First-principles data

According to DFT-r2SCAN, Zn2CdO3 (Cmc2_1, No. 36) has an arithmetic mean of the Voigt and Reuss shear moduli of 31.44 GPa, an E_Hill of 87.52 GPa, an energy of mixing ΔE_mix (reference states: ZnO and CdO, both in space group P63mc) of -1.234 meV per atom, a Poisson's ratio (Voigt–Reuss–Hill average) of 0.392, a longitudinal wave velocity of the polycrystalline aggregate of 5.360 km s⁻¹ and a transverse elastic wave velocity in the polycrystal of 2.261 km s⁻¹. According to PET-OMAD-S (machine-learned potential), Cs2AuCuTeSe (P1, No. 1) has an arithmetic mean of the Voigt and Reuss shear moduli of 6.58 GPa, an E_Hill of 17.10 GPa, a Poisson's ratio (Voigt–Reuss–Hill average) of 0.300, a longitudinal wave velocity of the polycrystalline aggregate of 2.110 km s⁻¹, a transverse elastic wave velocity in the polycrystal of 1.128 km s⁻¹ and a Debye characteristic temperature from elastic data of 110.4 K.